compound  case  theory  remark  result
hydroxylated monoclinic ZrO2(-111), with 4.5 bridging OH per nm²  Pt atom (bonded to 8 C) of intact adsorbed Pt(MeCp)Me3, coverage 0.75 per nm²  HSE06 ΔSCF on r2SCAN+rVV10 geometries  its lab check passed, but had no case like this; its calibration, in a metal, may not carry over; less sure for a transition metal in a compound  core-level Pt 4f7/2 binding energy (from the vacuum level of the adsorbate-free surface, calibrated to one measured line) 78.38 eV
bare Pt(111) slab  surface Pt atom (bonded to 9 Pt, and to N of the adsorbate; 0.1 Å above the adsorbate-free surface's top heavy atom; one of 3 alike) beside adsorbed atomic N, coverage 0.94 per nm²  RPBE ΔSCF on r2SCAN+rVV10 geometries  -  core-level Pt 4f7/2 binding energy (from the Fermi level, calibrated to one measured line) 71.46 eV; core-level Pt 4f7/2 binding-energy shift (relative to the substrate's own line) 0.40 eV
distorted cubic TaN(100) without adsorbates  Pt atom (bonded to 4 C, and to Ta of the surface) of intact adsorbed Pt(MeCp)Me3, coverage 0.65 per nm²  r2SCAN ΔSCF on r2SCAN+rVV10 geometries  its lab check passed, but had no case like this; the thin slab distorts; the surface is metastable, as it has a lower form; partly dissociated, with a bond stretched by over 18%; the slab is probably too thin, so it may be 0.4 eV off; its calibration, in a metal, may not carry over; less sure for a transition metal in a compound  core-level Pt 4f7/2 binding energy (from the Fermi level, calibrated to one measured line) 73.12 eV